Simulation summary

3C-silicon carbide in F-43m, #216, gold substitutional on silicon, with the pure elements as reservoirs
functional: r2SCAN with HSE06 band edges
remark: not checked against measurements
midgap formation energy: 6.46 eV
q minimizing the formation energy E_f(q) at EF = Eg/2 above the VBM: 0.00 e

HfZrO4 in Cmmm, C on Hf's site, with the pure elements as reservoirs
functional: rev-vdW-DF2 with HSE06 band edges
remark: not checked against measurements
midgap formation energy: 9.29 eV
q minimizing the formation energy E_f(q) at EF = Eg/2 above the VBM: 0.00 e